{"compound": "ZnMgC", "space_group": "F-43m, No. 216", "method": "r²SCAN", "magnetization M [μB/atom]": 0.00}
{"compound": "Mg3N2", "space_group": "Pbcn", "system": "bands: hse06, direction: fastest, kelvin: 600, field: 100, length: 50", "method": "ensemble Monte Carlo (on r2SCAN's valleys corrected by HSE06)", "peak drift velocity vp of electrons at 600 K [10⁷ cm/s]": 2.33, "applied field at 600 K needed to bring electrons to 90% of their highest drift velocity [kV/cm]": 190, "electric field at peak electron drift velocity at 600 K [kV/cm]": 260, "(v_peak − vd(2E_peak))/v_peak for electrons at 600 K [%]": 31, "electron drift velocity at 100 kV/cm and 600 K [10⁷ cm/s]": 1.29, "average energy per electron at 600 K in an electric field of 100 kV/cm [eV]": 0.114}
{"compound": "BeSiSb2", "space_group": "Pna21, No. 33", "method": "r²SCAN", "magnetization M [μB/atom]": 0.00}
{"compound": "Cu7Mn", "space_group": "C2/m, No. 12", "method": "r²SCAN", "magnetization M [μB/atom]": 0.00}